Q: What does MACE-MPA-0 (machine-learned potential) give for GaB4AsSb4 (space group Cm, #8)?
A: The bulk elastic modulus is 93 GPa.